DFT results

- TiIn2O3 (100) surface (space group Pnma, orthorhombic), 6.0 Å thick film: r²SCAN ionization potential 4.69 eV
- FeSrO6I (11-20) surface (space group P312, trigonal), 5.2 Å thick film: HISS (remark: not the ground state) ionization potential 7.64 eV
- potassium hexafluoroosmate(V) (space group R-3, rhombohedral), (11-20) facet, 11.3 Å thick film: HSE ionization potential 9.11 eV
- IrNaS2 (10-10) surface (space group P-3m1, trigonal), 15.7 Å thick film: r²SCAN ionization potential 4.68 eV
- cesium hexachloroplumbate(IV) (space group P-3m1, trigonal), (10-10) facet, 18.9 Å thick film: r2SCAN+D3(BJ) ionization potential 6.75 eV
- HfSSe, sheet: HISS+SOC ionization potential 6.67 eV
- NbAsO5 (space group P4/n), (100) surface, 9.9 Å film: MS0 ionization potential 7.87 eV
- Sn2OFBr (110) surface (space group Cmme, orthorhombic), 5.1 Å thick film: LDA ionization potential 5.43 eV